Calculated properties

When In in I41/acd is calculated with DFT-r2SCAN, the density of states at the Fermi level is 0.45 per eV per atom.

When Hf3Cu4Sn4 in I-42m is calculated with DFT-r2SCAN, the density of states at the Fermi level is 0.035 per eV per atom.

When YNiSi in Pnma is calculated with DFT-r2SCAN, the density of states at the Fermi level is 0.55 per eV per atom.

When NiRhPt2 in P4/mmm is calculated with DFT-r2SCAN, the density of states at the Fermi level is 1.22 per eV per atom.